Computed values

BiTa2Zr4Sb (P4/mmm, tetragonal), (1,1) superlattice; OFR2; DOS near E_F (about ±0.4 eV): 0.663 states/eV per atom
Ir2NbTiSiGe (P-6m2, hexagonal), (2,2) superlattice; r²SCAN+SOC (remark: doubtful: the cell's symmetry or starting geometry may have kept it from a lower structure); DOS near E_F (about ±0.4 eV): 0.479 states/eV per atom
NiPd4Fe3 (I4/mmm, tetragonal); DFT (PBEsol); DOS near E_F (about ±0.4 eV): 0.865 states/eV per atom; spin polarization near E_F: -59.29 %; largest atomic spin magnetic moment: 3.097 μB; magnetocrystalline anisotropy K per atom (K > 0 for an easy axis): -0.014 meV/atom; MAE per unit volume (positive for easy-axis anisotropy): -0.177 MJ/m³; element-resolved orbital moment for the most magnetic element: 0.073 μB
TiPtGeSi (Pm); r2SCAN meta-GGA; DOS near E_F (about ±0.4 eV): 0.516 states/eV per atom